Calculated properties

| compound | symmetry | method | remark | result | lab value |
|---|---|---|---|---|---|
| Ba₂CrSbO₆ | Fm3̄m | r²SCAN+U | - | bandgap pressure coefficient α_P 19.4 meV/GPa; calculated change in band gap per unit volumetric strain -3.13 eV; calculated change in the smallest direct energy gap per unit volumetric strain -3.13 eV; logarithmic derivative of the magnetic moment with respect to volume 0.17; bulk modulus of elasticity 162 GPa | - |
| Sr₅Ca₃Mn₅Ti₃O₂₄ | P1 | r²SCAN+U | - | bandgap pressure coefficient α_P 21.2 meV/GPa; calculated change in band gap per unit volumetric strain -3.94 eV; calculated change in the smallest direct energy gap per unit volumetric strain -3.84 eV; logarithmic derivative of the magnetic moment with respect to volume 0.51; bulk modulus of elasticity 186 GPa | - |
| Ba2LuInSe5 | Cmc21 | r²SCAN+rVV10 | - | bandgap pressure coefficient α_P -18.0 meV/GPa; calculated change in band gap per unit volumetric strain 0.73 eV; calculated change in the smallest direct energy gap per unit volumetric strain 0.73 eV; bulk modulus of elasticity 40.4 GPa | - |
| gillespite-type SrCrSi₄O₁₀ | - | r²SCAN+U | - | bandgap pressure coefficient α_P -14.2 meV/GPa; calculated change in band gap per unit volumetric strain 1.31 eV; calculated change in the smallest direct energy gap per unit volumetric strain 1.31 eV; logarithmic derivative of the magnetic moment with respect to volume 0.05; bulk modulus of elasticity 92.2 GPa | - |
| zincochromite (zinc chromite) | - | r²SCAN+U | - | bandgap pressure coefficient α_P 7.6 meV/GPa; calculated change in band gap per unit volumetric strain -1.51 eV; calculated change in the smallest direct energy gap per unit volumetric strain -1.51 eV; logarithmic derivative of the magnetic moment with respect to volume 0.22; bulk modulus of elasticity 199 GPa | bulk modulus = 183.1 GPa (spinel) |
| MgGe(BO₃)₂ | R3̄ | r2SCAN | - | bandgap pressure coefficient α_P 28.0 meV/GPa; calculated change in band gap per unit volumetric strain -4.49 eV; calculated change in the smallest direct energy gap per unit volumetric strain -9.04 eV; bulk modulus of elasticity 161 GPa | - |
| CsErS₂ | R3̄m | r²SCAN+rVV10 | 4f levels left out | bandgap pressure coefficient α_P -42.9 meV/GPa; calculated change in band gap per unit volumetric strain 2.12 eV; calculated change in the smallest direct energy gap per unit volumetric strain 1.55 eV; bulk modulus of elasticity 49.5 GPa | - |
| Sr₅MnN₅ | C2/m | r2SCAN | - | bandgap pressure coefficient α_P 7.3 meV/GPa; calculated change in band gap per unit volumetric strain -0.34 eV; calculated change in the smallest direct energy gap per unit volumetric strain -0.56 eV; logarithmic derivative of the magnetic moment with respect to volume 1.47; bulk modulus of elasticity 47.0 GPa | - |